hexagonal SrNiO₃(101̄0) slab (space group P6₃mc, #186), thickness t = 4.6 Å | r2SCAN+rVV10 | computed bandgap: 1.50 eV